Calculated properties

* sinoite (disilicon dinitride oxide), complex of a N-on-O antisite defect and C at the N position, charge -1, spin 1/2, about C1 symmetry, nucleus: Si with 1 O at 1.63 Å, 2 N at 1.73 Å and 1 C at 1.79 Å, 1.79 Å from the atom with the most spin: HSE06 (remark: the isotropic part lacks core polarization) ²⁹Si HFC Axx (principal value of smallest magnitude) 31.4 MHz, intermediate-magnitude principal value of the ²⁹Si hyperfine tensor 35.5 MHz, largest-magnitude principal value of the ²⁹Si hyperfine tensor 37.1 MHz
* Si (silicon), interstitial Rh atom, charge +1, spin 1, about Td symmetry, nucleus: Si with 4 Si at 2.33 to 2.40 Å and 1 Rh at 2.48 Å, 2.48 Å from the atom with the most spin, mean of 4 alike: HSE06 (remark: the isotropic part lacks core polarization) ²⁹Si HFC Axx (principal value of smallest magnitude) -1.02 MHz, intermediate-magnitude principal value of the ²⁹Si hyperfine tensor -13.0 MHz, largest-magnitude principal value of the ²⁹Si hyperfine tensor -13.0 MHz
* zinc-blende SiGe [F-43m, #216], complex of an interstitial F atom and B at the Ge position, an ordered alloy, charge -1, spin 1/2, about Cs symmetry, nucleus: Si with 4 Ge at 2.35 to 2.40 Å, 2.35 Å from the atom with the most spin: HSE06 (remark: this charge is never the stable one; probably depends on the cell's size; the isotropic part lacks core polarization) ²⁹Si HFC Axx (principal value of smallest magnitude) -53.7 MHz, intermediate-magnitude principal value of the ²⁹Si hyperfine tensor -54.1 MHz, largest-magnitude principal value of the ²⁹Si hyperfine tensor -58.0 MHz
* 4H-silicon carbide, complex of vanadium at the Si position and B at the Si position, 4H polytype, charge -1, spin 1/2, on the hexagonal site of Si and the quasi-cubic site of Si, about C1 symmetry, nucleus: Si with 4 C at 1.88 to 1.90 Å, 3.01 Å from the atom with the most spin: HSE06 (remark: the isotropic part lacks core polarization) ²⁹Si HFC Axx (principal value of smallest magnitude) -20.6 MHz, intermediate-magnitude principal value of the ²⁹Si hyperfine tensor -21.1 MHz, largest-magnitude principal value of the ²⁹Si hyperfine tensor -24.3 MHz
* beta-Si3N4 [P63/m], Hf on Si's site next to Si on N's site, charge 0, spin 1/2, on the N site with 3 Si at a mean 1.74 Å, about C1 symmetry, nucleus: Si with 4 N at 1.71 to 1.76 Å, 3.49 Å from the atom with the most spin: HSE06 (remark: the isotropic part lacks core polarization) ²⁹Si HFC Axx (principal value of smallest magnitude) -9.83 MHz, intermediate-magnitude principal value of the ²⁹Si hyperfine tensor -10.1 MHz, largest-magnitude principal value of the ²⁹Si hyperfine tensor -10.9 MHz
* zircon-type ZrSiO4, oxygen divacancy, charge -1, spin 1/2, about C2 symmetry, nucleus: Si with 3 O at 1.68 to 1.69 Å, 3.32 Å from the atom with the most spin, mean of 2 alike: HSE06 (remark: this charge is never the stable one; the isotropic part lacks core polarization) ²⁹Si HFC Axx (principal value of smallest magnitude) 41.9 MHz, intermediate-magnitude principal value of the ²⁹Si hyperfine tensor 43.9 MHz, largest-magnitude principal value of the ²⁹Si hyperfine tensor 47.5 MHz
* quartz (silica) [P3221, #154], Cd at the Si position, charge +2, spin 2, about C2 symmetry, nucleus: Si with 4 O at 1.58 to 1.68 Å, 1.68 Å from the atom with the most spin, mean of 4 alike: HSE06 (remark: a lower, rearranged state exists; the ground state is unsure; the isotropic part lacks core polarization) ²⁹Si HFC Axx (principal value of smallest magnitude) 7.89 MHz, intermediate-magnitude principal value of the ²⁹Si hyperfine tensor 8.40 MHz, largest-magnitude principal value of the ²⁹Si hyperfine tensor 8.82 MHz
* HfSiO4 (hafnium silicate) [I41/amd, #141], Co at the Hf position, charge -1, spin 2, about C2v symmetry, nucleus: Si with 4 O at 1.63 to 1.64 Å, 3.61 Å from the atom with the most spin, mean of 2 alike: HSE06 (remark: the isotropic part lacks core polarization) ²⁹Si HFC Axx (principal value of smallest magnitude) -2.56 MHz, intermediate-magnitude principal value of the ²⁹Si hyperfine tensor -2.58 MHz, largest-magnitude principal value of the ²⁹Si hyperfine tensor -4.95 MHz